Compound; Space group; System; Functional; Remark; Result
clean amorphous Al2O3 surface; -; "Zr atom (in Cl3Zr; bonded to 3 Cl, and to 2 O of the surface) of reacted ZrCl4 (split into Cl3Zr (on Al and O) and Cl (on Al)), areal coverage of 0.90 per square nanometer"; PBEsol ΔSCF on r2SCAN+rVV10 geometries; "not checked against measurements; one small patch, and a learned potential made the glass; other products may be lower; less sure for a transition metal in a compound"; Zr 3d5/2 BE shift from Zr with 4 bonded Cl neighbors in ZrCl4 vapor -0.70 eV
antiferroelectric lead zirconium oxide; -; oxygen-site fluorine (F_O), 4g site coordinated to 2 Zr and 1 Pb atoms, average bond length 2.21 Å, assuming pure elemental reservoirs; rev-vdW-DF2 with HSE06 band edges; not checked against measurements; "ΔHf (EF = E_VBM + Eg/2) -1.05 eV; thermodynamically stable charge state at EF = E_VBM + Eg/2 1 e"
monoclinic zirconium oxide; P2_1/c, No. 14; complex of oxygen-site fluorine and zirconium-site strontium (F_O–Sr_Zr), charge 0, spin 1/2, on the O site with 3 Zr at a mean 2.09 Å, about C1 symmetry, nucleus: Zr with 7 O at 2.03 to 2.44 Å, 2.05 Å from the atom with the most spin; HSE06; "this charge is never the stable one; the isotropic part is numerically unsure by about 3 MHz; the isotropic part lacks core polarization"; a_iso(⁹¹Zr) 16.5 MHz
gaseous AsH2(SH); -; name: (sulfanyl)arsine; binary-encounter-Bethe (BEB) theory on G0W0 levels//ωB97X-D3(BJ); not checked against measurements; E(σ_max) for electron-impact ionization 58 eV
a single S adatom on monolayer 1T-HfS2; -; -; r2SCAN+rVV10; -; "shortest adatom–S bond length at the saddle point of the hop with the lowest activation energy 2.31 Å; adatom z coordinate at the saddle point of the easiest hop, with the clean surface's topmost atom at z = 0 0.97 Å; Bader charge at the saddle point for the most favorable hop -0.30 e; absolute Hirshfeld spin moment of the adatom at the saddle point of the easiest hop 0.00 μB"
amorphous 2:1:2 indium-gallium-zinc oxide; -; Zn atom (bonded to 4 O at 1.93 to 2.29 Å), pristine, quenched model 7; LAK on r2SCAN geometries; "such values missed their lab check; a learned potential made the glass"; electric quadrupole interaction constant C_Q(⁶⁷Zn) 35.8 MHz
inward C diffusion at stepped Rh(211); -; starting at the energetically preferred surface site and ending at the preferred site in the first 2.15 Å below the surface, 1.4 C atoms/nm²; RPBE on rescaled rev-vdW-DF2 geometries; the same calculation in rev-vdW-DF2 missed its lab check; overall energy barrier without zero-point correction 1.41 eV
amorphous indium gallium oxide with an atomic In:Ga ratio of 3:1; -; "In atom (bonded to 5 O; to 6 O without the defect; 3.77 Å from the defect) at an O vacancy (charge +2; the missing O was bonded to 4 In; nearest metals In at 2.2 Å, In at 2.4 Å, In at 2.7 Å, In at 2.7 Å and In at 3.3 Å)"; r2SCAN; "such values missed their lab check, which had only other elements; a learned potential made the glass; includes a lasting rearrangement of the glass"; "quadrupole coupling constant C_Q of ¹¹⁵In -174 MHz; asymmetry ηQ of the quadrupole coupling tensor 0.23"
amorphous gallium zinc oxide with an atomic Ga:Zn ratio of 2:1; -; "Ga atom (bonded to 4 O; 3.90 Å from the defect) at interstitial H (charge +1; as a hydroxyl; nearest metals Zn at 2.3 Å, Ga at 2.4 Å, Ga at 2.9 Å, Zn at 3.0 Å and Ga at 3.1 Å)"; HSE06 on r2SCAN geometries; "such values missed their lab check; a learned potential made the glass; includes a lasting rearrangement of the glass"; C_Q(⁷¹Ga) 23.2 MHz
Sb at the Cu(111)/TiN(111) coincidence interface with N-terminated TiN; -; most stable site, solute coverage 1 atom per 0.66 nm², 4:3 coincidence cell, 30° rotation, TiN strained -2.4% and -2.4%; r2SCAN; an idealized interface, with no sites tried inside the TiN; "distance from the Sb solute to the nearest Cu atom 2.53 Å; Bader charge of the Sb solute 0.11 e; Voronoi volume of the Sb solute 12.6 Å3"
shorted metal-ferroelectric-metal structure of Pca2_1 Hf0.5Zr0.5O2(001) with W(110) as top and bottom electrodes; -; 8 cation planes thick, ordered alloy, bcc W strained to the oxide's in-plane lattice, abrupt single-domain model, P relative to fluorite (cubic), top W electrode with its interface plane replaced by Pt, P toward the top interface; r2SCAN+rVV10; "not checked against measurements; an electrode reconstructed"; ΔSBH_n (top interface, relative to unmodified) 1.11 eV
Mo(110)-(2×1) with 0.5 ML of O in threefold hollow sites; -; "N atom (in C6H14N; bonded to 2 C, and to 2 Mo of the surface) of the adsorbed product of the step SiH3(NiPr2) → SiH3* + NiPr2*, areal coverage of 0.89 per square nanometer"; RPBE ΔSCF on r2SCAN+rVV10 geometries; "its lab check passed, but had no case like this; the product may have lower forms"; EB(N 1s) (EF = 0, calibrated to one experimental line) 397.81 eV
wurtzite zinc monoxide; -; complex of zinc-site gallium and a zinc monovacancy (Ga_Zn–V_Zn), total magnetization (μB): 1 for q = 0, 0 for q = -1; r2SCAN; such values missed their lab check; emission bandwidth at 0 K for electron capture by a center of charge 0 0.31 eV
Dy2O3; Ia-3; Co on Dy's site, on the 8a site with 6 O neighbours at a mean 2.28 Å; DD-RSH-CAM; "less sure for a partly filled d or f shell; the host's gap may be too wide; this method missed its lab check"; "(0/-) thermodynamic transition level above the valence band edge 3.10 eV; (0/-) thermodynamic transition level below the conduction band edge 3.62 eV"
bare (010) surface of NiSi (space group Pnma, b < a and b < c); -; "surface Si atom (bonded to 4 Ni and Si, and to C and B of the adsorbate; level with the adsorbate-free surface's top heavy atom) beside intact adsorbed BMe3, areal coverage of 0.89 per square nanometer"; PBEsol ΔSCF on r2SCAN+rVV10 geometries; "its lab check passed, but had no case like this; the thin slab distorts; the surface is metastable, as it has a lower form"; "EB(Si 2p3/2) (EF = 0, calibrated to one experimental line) 100.21 eV; binding energy offset of the silicon 2p3/2 photoemission peak from the substrate's own peak 0.44 eV"
MoCl4 adsorbed on silicon-terminated Mo3Si(110) after deposition of 8.9 at./nm² of silicon; -; 1.35 nm² surface supercell; rev-vdW-DF2; -; "net Bader charge of the adsorbate -1.47 e; change in surface work function after adsorption 0.30 eV; top harmonic vibrational frequency of the adsorbed species 309 1/cm"
trigonal Ni2Al3; P-3m1, No. 164; vacancy-assisted rhodium migration, occupying the Ni lattice site, associated with a missing Ni atom; PBEsol on r2SCAN geometries; the same calculation in r2SCAN missed its lab check; activation energy of diffusion at a fixed vacancy concentration 2.62 eV
W60Si15N25 in amorphous form; -; rapidly cooled from the liquid state; r2SCAN on PBEsol geometries; a learned potential made the glass; density of states at the Fermi energy N(EF) 0.43 states/(eV atom)
rutile SnO2; P42/mnm; Sb on Sn's site next to Zn on Sn's site, in its lowest form at each charge; HSE06; not checked against measurements; "relaxation volume at charge -1, Fermi level at the top of the valence band -1.2 Å3; relaxation volume for q = -1, EF at the CBM -10.1 Å3; slope of defect formation energy vs. (001) biaxial tensile strain, charge state -1, Fermi level at VBM 3 meV/%; ∂E_form/∂ε for [100] uniaxial loading with free lateral relaxation, tensile strain positive, charge -1, Fermi energy at the VBM 1 meV/%"
orthorhombic TiSi (titanium monosilicide); Pnma, No. 62; iodine trapped by the silicon vacancy, I coordinated by 7 Ti and 3 Si, vacancy formation energy included, I from HI releasing H2, removed Si referenced to elemental Si; RPBE on rescaled r2SCAN geometries; not checked against measurements; "E_sol (no ZPE) 4.60 eV; energy of dissolution (r2SCAN ZPVE included) 4.62 eV"
diffusion of Sc along the (10-12)[1-210] symmetric tilt GB in hcp Ru; -; -; RPBE; the same calculation in r2SCAN missed its lab check; "activation enthalpy of diffusion in the [1-210] direction, including any defect formation enthalpy 3.38 eV; activation enthalpy of diffusion in the [10-1-1] direction, including any defect formation enthalpy 4.17 eV; activation energy in the easiest direction minus the bulk value -1.08 eV; difference between grain-boundary and bulk activation energies plus segregation energy (lowest-barrier direction) -1.90 eV"
amorphous 2:1:3 indium-gallium-zinc oxide; -; "Zn atom (bonded to 4 O; 3.57 Å from the defect) at an O vacancy holding one H (charge +1; as H on metal; the missing O was bonded to 1 In, 1 Ga and 2 Zn; nearest metals Zn at 1.8 Å, Zn at 1.9 Å, In at 2.2 Å, Ga at 2.3 Å and Zn at 3.4 Å)"; r2SCAN; "such values missed their lab check; a learned potential made the glass"; "electric quadrupole interaction constant C_Q(⁶⁷Zn) -20.0 MHz; asymmetry ηQ of the quadrupole coupling tensor 0.69"
an extra Hf atom in amorphous Ru80P20; -; relaxed from the largest voids, mean over sites; r2SCAN; a learned potential made the glass; "atoms-in-molecules (AIM) charge on Hf at the saddle of the easiest diffusion jump 1.70 e; Hf Bader volume in the transition state for the lowest-barrier migration hop 12.5 Å3; magnetic moment of Hf at the easiest hop's saddle 0 μB; Hf nearest-neighbor distance in the transition state of the easiest hop 2.56 Å"
tetragonal W2N (ditungsten nitride); I4_1/amd, No. 141; substrate-free layer, 1.13 nm thick, parallel to the (101) plane, 18 atomic layers thick, W termination on both surfaces, each cut 0.94 Å above the underlying N/W plane, T = 300 K, I ∥ [010]; RPBE on rescaled r2SCAN geometries; "not checked against measurements; functionals differ widely on its moments"; "ballistic conductance per unit width for a Fermi level shift of -0.2 eV 6.40 G₀/nm; ballistic conductance per unit width for a Fermi level shift of -0.1 eV 6.40 G₀/nm; ballistic conductance per unit width for a Fermi level shift of +0.1 eV 6.88 G₀/nm; ballistic conductance per unit width for a Fermi level shift of +0.2 eV 6.59 G₀/nm"
amorphous gallium zinc oxide with an atomic Ga:Zn ratio of 5:1; -; "O atom (neighbours Ga at 1.85 Å (which has 5 O), Ga at 1.90 Å (3 O), Zn at 1.97 Å (5 O); 3.24 Å from the defect) at an O vacancy (charge 0; the missing O was bonded to 3 Ga; nearest metals Ga at 1.5 Å, Ga at 1.7 Å, Ga at 2.9 Å, Ga at 3.0 Å and Zn at 3.5 Å)"; LAK ΔSCF on r2SCAN geometries; "not checked against measurements; a learned potential made the glass"; O 1s XPS binding energy shift vs. the mean over O atoms in the defect-free film -0.66 eV
bare TiO2(101) (anatase); -; band of the Mo-O stretch of O bonded to Mo and Ti (one mode per cell) at the reacting site before the step MoO2Cl* → MoO2* + Cl* (earlier: MoO2Cl2 dissociates at its bond to Cl), 1.2 nm² supercell; r2SCAN+rVV10; not checked against measurements; surface-normal component of the infrared intensity per cell 43 km/mol
HfO2 with the monoclinic P21/c structure and dual cation substitution by Al (12.5%) and W (6.25%); -; unstressed, disorder represented by a single Hf26Al4W2O64 quasirandom cell; LDA; not checked against measurements; "shortest edge length of the pseudo-cubic unit cell 5.006 Å; bpc (apc ≤ bpc ≤ cpc) 5.056 Å; longest pseudocubic lattice constant 5.221 Å"
C on O's site near the interface of amorphous HfO2 on amorphous In3GaZn2O8; -; 6.4 Å into the amorphous In3GaZn2O8 from interface 2; r2SCAN; "one site in one model; shallow levels aren't counted; includes a wider rearrangement of the stack"; only stable charge state within the gap of amorphous In3GaZn2O8 6 e
hydroxylated (101) surface of α-cristobalite SiO2, 4.9 OH nm⁻², all single silanols; -; "reaction O-BEt2* + O3 → O-BEt(OOOEt)* (oxidant's insertion; following O-H* + BEt3 → O-BEt2* + C2H6; the grafted B is bonded to one O of the surface), surface cell area 1.63 nm²"; r2SCAN+rVV10; -; "B-O internuclear distance across the new bond in the optimized product structure 1.38 Å; C-O internuclear distance across the new bond in the optimized product structure 1.44 Å"
amorphous In-Ga oxide (In:Ga = 1:2); -; "O atom (bonded to 2 In and 1 Ga; 3.93 Å from the defect) at interstitial H (charge +1; as a hydroxyl; nearest metals Ga at 2.3 Å, In at 2.7 Å, Ga at 3.1 Å, In at 3.3 Å and Ga at 3.3 Å)"; LAK on r2SCAN geometries; "such values missed their lab check; a learned potential made the glass"; NQCC C_Q for ¹⁷O 4.38 MHz
Br-terminated Ge(100)-(2×1) (one Br per dimer atom); -; etch step (*Ge)2(*GeBr)GeBr + HF(g) → (*Ge)2GeBrF + *GeHBr (HF breaking the Ge-Ge dimer bond), 1.28 nm² supercell; transition-state theory on r2SCAN+rVV10; this method missed its lab check on barriers; "log₁₀ of the barrier-crossing rate (s⁻¹ per free site) from the gas phase at 25 °C and 1 Torr -21.8; log₁₀ of the barrier-crossing rate (s⁻¹ per free site) from the gas phase at 250 °C and 1 Torr -11.2; log₁₀ of the barrier-crossing rate (s⁻¹ per free site) from the gas phase at 600 °C and 1 Torr -5.5; log10 of the rate constant in s⁻¹ for reaction from the adsorbed state at 25 °C -16.7; log10 of the rate constant in s⁻¹ for reaction from the adsorbed state at 250 °C -4.1; log10 of the rate constant in s⁻¹ for reaction from the adsorbed state at 600 °C 2.6"
β-Si3N4(0001) with 6.0 NH2 and 6.0 NH per nm², after adding 5.3 HCl per nm²; -; one impact of a neutral 25 eV Ar atom, incident along the normal, on a line that passes 1.56 Å from Cl 2.5 Å above the top and 0.60 Å from H 0.7 Å above the top, slab at 0 K, depths below the host's highest atom, negative above it; r2SCAN molecular dynamics; one trajectory, not a mean; "projectile depth d(t = 39 fs) -2.15 Å; projectile depth d(t = 46 fs) -1.61 Å; projectile depth d(t = 71 fs) -0.22 Å; projectile depth d(t = 72.4 fs) -0.16 Å; projectile depth d(t = 206.8 fs) -0.30 Å; projectile depth d(t = 329 fs) -3.02 Å"